First-principles data

- LiCuAg3Zn4 [Imm2, No. 44], +0.5% biaxial strain in the (010) plane: r²SCAN+SOC density of states within about 0.2 eV of the Fermi energy 0.257 states/eV per atom
- Nb2Pt3 [P3m1, No. 156], at 12 GPa: DFT-LDA density of states within about 0.2 eV of the Fermi energy 0.843 states/eV per atom
- SnVMoS6 [P3m1, No. 156], at 2 GPa: TASK density of states within about 0.2 eV of the Fermi energy 0.260 states/eV per atom, spin polarisation near the Fermi level 53.68 %, maximum spin magnetic moment on a single atom 1.464 μB
- CaIr2Pb7 [I4/mmm, No. 139]: r²SCAN+rVV10+SOC density of states within about 0.2 eV of the Fermi energy 0.466 states/eV per atom
- Ag [Im-3m, No. 229], at 2.5 GPa: rSCAN density of states within about 0.2 eV of the Fermi energy 0.269 states/eV per atom, Fermi velocity averaged over the Fermi surface 14.39 10⁵ m/s
- In2Ga2AsSb3 [R-3m, No. 166], -0.75% uniaxial strain along [0001]: DFT-LDA (remark: doubtful) density of states within about 0.2 eV of the Fermi energy 0.589 states/eV per atom
- Ti6AlPb [P-6m2, No. 187]: HSE06 hybrid DFT (remark: doubtful: the average over energy may be far from the value at the Fermi level itself, and can even change the other way) density of states within about 0.2 eV of the Fermi energy 0.525 states/eV per atom
- TaPt3 [Pm-3m, No. 221]: DFT (PBEsol) density of states within about 0.2 eV of the Fermi energy 1.254 states/eV per atom, Fermi velocity averaged over the Fermi surface 2.575 10⁵ m/s
- Ru3Mo4 [I4/mmm, No. 139], on the lattice of W3Mo4: optPBE-vdW density of states within about 0.2 eV of the Fermi energy 1.309 states/eV per atom
- Ni3Sn [P6_3/mmc, No. 194], +1% uniaxial strain along [11-20]: r2SCAN meta-GGA density of states within about 0.2 eV of the Fermi energy 0.578 states/eV per atom, strain energy 0.778 meV atom⁻¹, uniaxial stress (+ tensile, − compressive) 2.089 GPa
- Hf2Co3Si4 [P-3m1, No. 164]: WC density of states within about 0.2 eV of the Fermi energy 0.688 states/eV per atom
- V5Mo4 [P-3m1, No. 164]: DFT-LDA density of states within about 0.2 eV of the Fermi energy 0.847 states/eV per atom
- TiCu2Al5 [I4/mmm, No. 139]: r²SCAN+rVV10 density of states within about 0.2 eV of the Fermi energy 0.331 states/eV per atom
- Mn6NiBi2 [P-62m]: DFT (PBEsol) density of states within about 0.2 eV of the Fermi energy 0.603 states/eV per atom, maximum spin magnetic moment on a single atom 3.283 μB
- Ta3VIr2 [Fmm2, No. 42], on the lattice of Ta3VCo2: DFT (PBEsol) density of states within about 0.2 eV of the Fermi energy 0.721 states/eV per atom
- Cr3Si-type Mo3Pt: WC density of states within about 0.2 eV of the Fermi energy 0.932 states/eV per atom
- NbPt6Zn [P4/mmm]: DFT-LDA density of states within about 0.2 eV of the Fermi energy 0.524 states/eV per atom
- Ir7Ga3 [C2/m]: HSE06 hybrid DFT density of states within about 0.2 eV of the Fermi energy 0.507 states/eV per atom
- Sc3CoGa3Ge2 [P-62m]: r2SCAN meta-GGA density of states within about 0.2 eV of the Fermi energy 0.284 states/eV per atom
- HgTe [P6_3/mmc, No. 194]: DFT (PBEsol) density of states within about 0.2 eV of the Fermi energy 0.539 states/eV per atom
- Pt6GeSi2 [Fmmm], -0.8% biaxial strain in the (001) plane: DFT (PBEsol) density of states within about 0.2 eV of the Fermi energy 0.263 states/eV per atom, strain energy 2.933 meV atom⁻¹, mean biaxial stress (tension positive) -3.477 GPa
- MoRuIrO6 [P3m1], -2.4% biaxial strain in the (0001) plane: MS1 density of states within about 0.2 eV of the Fermi energy 0.400 states/eV per atom, spin polarisation near the Fermi level -9.36 %, maximum spin magnetic moment on a single atom 1.716 μB
- Ta3CrAl2C2 [P3m1, No. 156], +1% biaxial strain in the (0001) plane: SOGGA density of states within about 0.2 eV of the Fermi energy 0.421 states/eV per atom, strain energy 3.091 meV atom⁻¹, mean biaxial stress (tension positive) 3.650 GPa
- La3B2C2N2 [C2/m, No. 12], +1% biaxial strain in the (100) plane: rMS-RPBEl density of states within about 0.2 eV of the Fermi energy 0.227 states/eV per atom
- TaMoSi3C5 [R3m, No. 160]: DFT (PBEsol) density of states within about 0.2 eV of the Fermi energy 0.380 states/eV per atom
- Mo2CrRhN [P4/mmm]: DFT (PBEsol) density of states within about 0.2 eV of the Fermi energy 0.984 states/eV per atom, spin polarisation near the Fermi level -3.62 %, maximum spin magnetic moment on a single atom 0.845 μB, MAE (positive for easy axis) -0.026 meV atom⁻¹, E_MCA/V (easy axis positive) -0.341 MJ/m³, local orbital moment on the most magnetic species 0.005 μB
- ScAuTe2 [R-3m, No. 166], on the lattice of ScInTe2: HSE06 hybrid DFT density of states within about 0.2 eV of the Fermi energy 0.053 states/eV per atom
- Y3Si [R-3m]: rVV10 density of states within about 0.2 eV of the Fermi energy 1.748 states/eV per atom, Fermi velocity averaged over the Fermi surface 1.995 10⁵ m/s
- Bi2Te3-type In2Te3, +2.25% uniaxial strain along [11-20]: HSE06+D3(BJ) density of states within about 0.2 eV of the Fermi energy 0.173 states/eV per atom, strain energy 2.864 meV atom⁻¹, uniaxial stress (+ tensile, − compressive) 1.371 GPa
- Si5CSn4 [R3m, No. 160]: DFT-LDA density of states within about 0.2 eV of the Fermi energy 0.078 states/eV per atom
- Sn2Zn2SeTe3 [Cmmm, No. 65]: r2SCAN meta-GGA density of states within about 0.2 eV of the Fermi energy 0.251 states/eV per atom
- D019 Ni3In, +1.5% biaxial strain in the (0001) plane: r2SCAN meta-GGA density of states within about 0.2 eV of the Fermi energy 0.815 states/eV per atom, spin polarisation near the Fermi level -58.93 %, maximum spin magnetic moment on a single atom 0.296 μB